PET-MAD-S 1.6+D3(BJ) (machine-learned potential) gives In2NbPO8 in #38 a mean atomic volume of 13 A^3/atom.
WC predicts that the (10-10) surface of BaAuO2 in R-3m (10.9 Å film) has an electronic density of states near the Fermi level (within about 0.2 eV) of 1.506 states/eV per atom.
DFT-LDA gives titanium replacing hafnium (Ti_Hf) (site 2 of 2) in Hf2Zr2WC5 in #160 (25% Ti) an electronic density of states near the Fermi level (within about 0.4 eV) of 0.243 states/eV per atom.
GGA-PBEsol predicts that a (101) slab of RhPd4Zn5 in #123 (11.9 Å film) has a specific surface energy of 2.0 J m-2.
r²SCAN+D3(BJ)-ATM predicts that a (100) slab of TiVAl2 in #139 (5.8 Å film) (remark: doubtful) has a net magnetization of 0.1 Bohr magnetons per atom.
GGA-PBEsol predicts that a (11-20) slab of Sr2RhZn in #160 (8.6 Å film) has a specific surface energy of 0.7 J m-2.
GGA-PBEsol gives neutral magnesium on the palladium site (Mg_Pd) (site 5 of 5) in Mg3Pd12Al in #123 (32-atom cell, from the pure elements) a defect formation enthalpy ΔH_f of -0.9 eV.
HISS predicts that a (001) slab of V2W5 in #12 (20.6 Å film) (remark: doubtful: it includes the strain energy of another functional's geometry) has a specific surface energy of 4.4 J m-2.
rev-vdW-DF2 gives a (001) slab of Ta3Nb8 in #12 (18.6 Å film) an electronic density of states near the Fermi level (within about 0.2 eV) of 1.365 states/eV per atom.
r2SCAN meta-GGA predicts that Ca9Ag18Cd2Ga16 in #8 (middle pair) (remark: doubtful) has a binding energy E_b of the defect pair (negative for attraction) of 0.030 eV.
PET-OMAD-S (machine-learned potential) gives a (100) slab of Mg2CdZn2Te5 in #119 (6.7 Å film) a specific surface energy of 0.3 J m-2.
vdW-DF2 gives niobium replacing vanadium (Nb_V) (site 3 of 3) in V10Si6C in #162 (1 in 20) (remark: doubtful: it includes the strain energy of another functional's geometry) a substitution energy E_sub of -0.2 eV.
vdW-DF-cx gives a neutral vacant tungsten site (Va_W) (site 1 of 2) in TiNbW4N6 in #25 (48-atom cell, from the pure elements) (remark: doubtful: it includes the strain energy of another functional's geometry) a defect formation enthalpy ΔH_f of -1.2 eV.
r2SCAN meta-GGA predicts that a (110) slab of Ta4Mn in #87 (10.2 Å film) has a specific surface energy of 2.9 J m-2.
HSE06 hybrid DFT predicts that NiAgCu2 in #160 (remark: doubtful) has a largest atomic spin magnetic moment of 1.095 Bohr magnetons.
SevenNet-l3i5+D3(BJ) (machine-learned potential) gives HfZrS4 in #10 a mean atomic volume of 22 A^3/atom.
HSE06 hybrid DFT predicts that neutral tellurium on the bismuth site (Te_Bi) (next to 2 Se and 4 Te) in a sheet of Bi2Sb4SeTe8 (30-atom cell) (remark: doubtful) has a vacuum work function of 4.9 eV.
HSE06 hybrid DFT predicts that lead replacing copper (Pb_Cu) (site 1 of 3) in AgCu3In4Te8 in #1 (1 in 6) has a calculated max. energy gap near E_F of 0.925 eV and a calculated E_gap (HOMO-LUMO) of 0.000 eV.
sX-LDA predicts that an ultrathin sheet of InRhBr6 in #5 (1 layer) has a calculated lowest direct band-gap energy E_dir of 3.267 eV.
DFT-LDA predicts that a (001) slab of Ti3Zn2N in #213 (8.4 Å film) has a vacuum work function of 3.8 eV.
SevenNet-0 (machine-learned potential) predicts that neutral copper on the rhodium site (Cu_Rh) in ScRhCuSi2 in #119 (25-atom cell, from the pure elements) has a defect formation enthalpy ΔH_f of 1.3 eV.
HSE03 predicts that silver replacing cadmium (Ag_Cd) in a sheet of CdI2 (1 in 12) has a calculated max. energy gap near E_F of 2.684 eV, a calculated E_gap (HOMO-LUMO) of 0.150 eV, a total spin magnetic moment of the cell of 1 Bohr magnetons and a largest atomic spin magnetic moment of 0.208 Bohr magnetons.
GGA-PBEsol predicts that Mn3AlB4 in #47 has an a of 2.797 Å, a lattice parameter b of 2.915 Å and a lattice parameter c of 8.100 Å.
GGA-PBEsol gives MgCdTeS in #8 a K_0 of 47 GPa.